According to B2GP-PLYP-D3(BJ)//ωB97X-D3(BJ), gaseous AlMe(tBu) (name: (tert-butyl)(methyl)aluminium) (remark: not checked against measurements) has an IP_vert of 6.69 eV, an electron affinity at the fixed neutral geometry of 0.65 eV, an EA_adiab of 0.96 eV and an anion vertical detachment energy of 1.18 eV.

At the ωB97M-V//ωB97X-D3(BJ) level, gaseous HfCp(OH)2 (name: (cyclopentadienyl)dihydroxohafnium) (remark: not checked against measurements) shows an IP_vert of 5.90 eV, an AIE of 5.81 eV, an EA_adiab of 0.06 eV and an anion vertical detachment energy of 0.61 eV.

At the r2SCAN-D4//ωB97X-D3(BJ) level, gaseous YCl3(CO) (name: carbonyltrichloroyttrium) (remark: not checked against measurements) shows an IP_vert of 10.43 eV, an AIE of 10.15 eV, an electron affinity at the fixed neutral geometry of 1.12 eV, an EA_adiab of 2.06 eV and an anion vertical detachment energy of 2.74 eV.

According to CCSD(T)//ωB97X-D3(BJ), gaseous Ag(N2) (name: (dinitrogen)silver) (remark: not checked against measurements) has an IP_vert of 7.44 eV, an AIE of 6.92 eV, an electron affinity at the fixed neutral geometry of 1.25 eV, an EA_adiab of 1.31 eV and an anion vertical detachment energy of 1.31 eV.

According to ωB97M-V//ωB97X-D3(BJ), gaseous ZrCpH2 (name: (cyclopentadienyl)dihydridozirconium) (remark: not checked against measurements) has an IP_vert of 6.59 eV, an AIE of 6.30 eV, an electron affinity at the fixed neutral geometry of 0.40 eV, an EA_adiab of 0.65 eV and an anion vertical detachment energy of 0.76 eV.

According to ωB97M-V//ωB97X-D3(BJ), gaseous Ga(allyl)Me2 (name: (allyl)dimethylgallium) (remark: not checked against measurements) has an IP_vert of 8.41 eV, an AIE of 7.53 eV, an EA_adiab of 0.06 eV and an anion vertical detachment energy of 0.82 eV.

According to ωB97M-V//ωB97X-D3(BJ), gaseous MoBr(CO)2 (name: bromodicarbonylmolybdenum) (remark: not checked against measurements; a ground state's spin is unsure) has an IP_vert of 8.40 eV, an AIE of 7.76 eV, an electron affinity at the fixed neutral geometry of 1.98 eV and an EA_adiab of 2.33 eV.

At the PBE0-D3(BJ)//ωB97X-D3(BJ) level, gaseous SnI3 (name: tin triiodide) (remark: not checked against measurements) shows an IP_vert of 8.20 eV, an AIE of 7.71 eV and an EA_adiab of 3.80 eV.

According to CCSD(T)//ωB97X-D3(BJ), gaseous Ru(CO)(PF3) (name: carbonyl(trifluorophosphine)ruthenium) (remark: not checked against measurements; a ground state's spin is unsure) has an IP_vert of 7.81 eV, an AIE of 7.50 eV, an electron affinity at the fixed neutral geometry of 1.13 eV and an EA_adiab of 1.54 eV.

According to PBE0-D3(BJ)//ωB97X-D3(BJ), gaseous MoH5 (name: molybdenum pentahydride) (remark: not checked against measurements) has an IP_vert of 9.04 eV, an adiabatic ionization potential with rearrangement of the cation of 7.45 eV, an electron affinity at the fixed neutral geometry of 0.86 eV, an EA_adiab of 1.49 eV and an anion vertical detachment energy of 2.53 eV.

At the r2SCAN-D4//ωB97X-D3(BJ) level, gaseous MoF4(NH2) (name: amidotetrafluoromolybdenum) (remark: not checked against measurements) shows an IP_vert of 9.31 eV, an AIE of 9.10 eV, an electron affinity at the fixed neutral geometry of 1.46 eV, an EA_adiab of 2.16 eV and an anion vertical detachment energy of 2.61 eV.

At the PBE0-D3(BJ)//ωB97X-D3(BJ) level, gaseous SnMe3Ph (name: trimethyl(phenyl)tin) (remark: not checked against measurements) shows an IP_vert of 8.56 eV and an AIE of 8.22 eV.

At the CCSD(T)//ωB97X-D3(BJ) level, gaseous MoO(OEt) (name: ethoxooxomolybdenum) (remark: not checked against measurements) shows an IP_vert of 7.71 eV, an AIE of 7.62 eV, an electron affinity at the fixed neutral geometry of 0.92 eV, an EA_adiab of 1.02 eV and an anion vertical detachment energy of 1.01 eV.

At the r2SCAN-D4//ωB97X-D3(BJ) level, gaseous InEt2 (name: diethylindium) (remark: not checked against measurements) shows an IP_vert of 6.60 eV, an AIE of 5.73 eV, an electron affinity at the fixed neutral geometry of 0.75 eV, an EA_adiab of 1.20 eV and an anion vertical detachment energy of 1.37 eV.

According to B2GP-PLYP-D3(BJ)//ωB97X-D3(BJ), gaseous Mg(SMe)2 (name: bis(methanethiolato)magnesium) (remark: not checked against measurements) has an IP_vert of 8.72 eV, an AIE of 8.44 eV, an electron affinity at the fixed neutral geometry of 0.11 eV, an EA_adiab of 0.87 eV and an anion vertical detachment energy of 1.54 eV.

At the CCSD(T)//ωB97X-D3(BJ) level, gaseous Ru(NH2)3 (name: triamidoruthenium) (remark: not checked against measurements) shows an IP_vert of 7.83 eV, an electron affinity at the fixed neutral geometry of 0.80 eV, an EA_adiab of 0.89 eV and an anion vertical detachment energy of 0.82 eV.

According to r2SCAN-D4//ωB97X-D3(BJ), gaseous HfEtCl3 (name: trichloro(ethyl)hafnium) (remark: not checked against measurements) has an IP_vert of 9.64 eV, an AIE of 8.83 eV, an electron affinity at the fixed neutral geometry of 0.27 eV, an EA_adiab of 0.74 eV and an anion vertical detachment energy of 1.83 eV.

At the r2SCAN-D4//ωB97X-D3(BJ) level, gaseous SnCl2I (name: dichloroiodotin) (remark: not checked against measurements) shows an IP_vert of 9.02 eV, an AIE of 8.38 eV and an EA_adiab of 3.89 eV.

At the r2SCAN-D4//ωB97X-D3(BJ) level, gaseous MoCl2(NMe2) (name: dichloro(dimethylamido)molybdenum) (remark: not checked against measurements) shows an IP_vert of 7.83 eV, an AIE of 7.45 eV, an electron affinity at the fixed neutral geometry of 0.70 eV, an EA_adiab of 1.21 eV and an anion vertical detachment energy of 2.01 eV.

According to ωB97M-V//ωB97X-D3(BJ), gaseous AlMe(dmae) (name: (2-dimethylaminoethoxo)(methyl)aluminium) (remark: not checked against measurements) has an IP_vert of 5.84 eV, an AIE of 4.72 eV, an electron affinity at the fixed neutral geometry of 0.01 eV, an EA_adiab of 0.46 eV and an anion vertical detachment energy of 0.79 eV.

According to PBE0-D3(BJ)//ωB97X-D3(BJ), gaseous Y(SiH3)Cl2 (name: dichloro(silyl)yttrium) (remark: not checked against measurements) has an IP_vert of 8.84 eV, an AIE of 8.03 eV, an electron affinity at the fixed neutral geometry of 1.48 eV, an EA_adiab of 1.61 eV and an anion vertical detachment energy of 1.73 eV.

According to B2GP-PLYP-D3(BJ)//ωB97X-D3(BJ), gaseous GeCl2(NH2) (name: amidodichlorogermanium) (remark: not checked against measurements) has an IP_vert of 8.71 eV, an AIE of 7.64 eV, an electron affinity at the fixed neutral geometry of 2.05 eV, an EA_adiab of 3.06 eV and an anion vertical detachment energy of 3.98 eV.

According to B2GP-PLYP-D3(BJ)//ωB97X-D3(BJ), gaseous HfCp2 (name: bis(cyclopentadienyl)hafnium) (remark: not checked against measurements; a ground state's spin is unsure) has an IP_vert of 5.45 eV, an AIE of 5.29 eV and an electron affinity at the fixed neutral geometry of 0.12 eV.

At the B2GP-PLYP-D3(BJ)//ωB97X-D3(BJ) level, gaseous Pd(PMe3) (name: (trimethylphosphine)palladium) (remark: not checked against measurements) shows an IP_vert of 7.03 eV and an AIE of 6.85 eV.